{"compound": "Pt3Pd2", "space_group": "I4/mmm", "method": "r²SCAN", "ρλ product along the least favorable axis [×10⁻¹⁶ Ω m²]": 5.96, "transport spin polarisation [%]": -4}
{"compound": "RhPdTe", "space_group": "P2_1/m", "method": "r²SCAN", "ρλ product along the least favorable axis [×10⁻¹⁶ Ω m²]": 23.1}
{"compound": "Zn2ZrLa", "space_group": "P4/mmm", "method": "r²SCAN", "ρλ product along the least favorable axis [×10⁻¹⁶ Ω m²]": 30.0}
{"compound": "FeBi2Ba3O9", "space_group": "P-3m1", "method": "r2SCAN+U", "ρλ product along the least favorable axis [×10⁻¹⁶ Ω m²]": 165}
{"compound": "PdMn2Te4", "space_group": "C2/m", "method": "r²SCAN", "ρλ product along the least favorable axis [×10⁻¹⁶ Ω m²]": 45.6}
{"compound": "Pt5RhLa8", "space_group": "I-4", "method": "r²SCAN", "ρλ product along the least favorable axis [×10⁻¹⁶ Ω m²]": 28.0}
{"compound": "Fe2CrV3", "space_group": "P4/mmm", "method": "r²SCAN", "ρλ product along the least favorable axis [×10⁻¹⁶ Ω m²]": 11.1, "transport spin polarisation [%]": 28}
{"compound": "ZrTiN", "space_group": "C2/m", "method": "r²SCAN", "ρλ product along the least favorable axis [×10⁻¹⁶ Ω m²]": 26.6, "transport spin polarisation [%]": 7}
{"compound": "LaNiRhGaSb", "space_group": "P4/nmm", "method": "r²SCAN", "ρλ product along the least favorable axis [×10⁻¹⁶ Ω m²]": 34.4}
{"compound": "AlPdLa4", "space_group": "P2_1/m", "method": "r²SCAN", "ρλ product along the least favorable axis [×10⁻¹⁶ Ω m²]": 26.7}
{"compound": "In3Zr4Hf4", "space_group": "Immm", "method": "r²SCAN", "ρλ product along the least favorable axis [×10⁻¹⁶ Ω m²]": 83.4}
{"compound": "AlGa3Cu4Y2", "space_group": "P-4m2", "method": "r²SCAN", "ρλ product along the least favorable axis [×10⁻¹⁶ Ω m²]": 12.7}
{"compound": "Ga4Pt3IrY2", "space_group": "P-4m2", "method": "r²SCAN", "ρλ product along the least favorable axis [×10⁻¹⁶ Ω m²]": 18.3}
{"compound": "Sn2La5Sb2", "space_group": "Cmce", "method": "r2SCAN+rVV10", "ρλ product along the least favorable axis [×10⁻¹⁶ Ω m²]": 61.5, "transport spin polarisation [%]": 34}
{"compound": "Sc3YC2Se2", "space_group": "P3m1", "method": "r²SCAN", "ρλ product along the least favorable axis [×10⁻¹⁶ Ω m²]": 481}
{"compound": "GaCu3Sc2", "space_group": "Fmmm", "method": "r²SCAN", "ρλ product along the least favorable axis [×10⁻¹⁶ Ω m²]": 15.8}